{"formula": "tetragonal Er5Au2Sb", "sg": "I4/mcm", "xc": "r2SCAN meta-GGA", "real part of the dielectric constant at a wavelength of 633 nm": -3.4, "imaginary part of the dielectric function at 633 nm": 14}
{"formula": "tetragonal Sr2Au3Ga4Sn", "sg": "P-4m2", "xc": "r2SCAN meta-GGA", "principal EFG component Vzz at the Sr site [×10²¹ V/m²]": 2.96, "ηQ(Sr)": 0.47, "magnitude of the Sr quadrupole coupling constant [MHz]": 21.8, "position of the highest-frequency peak in the strontium NQR spectrum [MHz]": 3.57, "principal EFG component Vzz at the Sn site [×10²¹ V/m²]": -15.8, "ηQ(Sn)": 0.00}